optB88-vdW gives Ba1 Cu2 Ga1 S4 (space group I-42m, no. 121) a density of states within about 0.4 eV of the Fermi level of 0.429 states/eV per atom.
HSE12s gives ZrWN2 (space group P-6m2) a density of states within about 0.4 eV of the Fermi level of 0.314 states/eV per atom.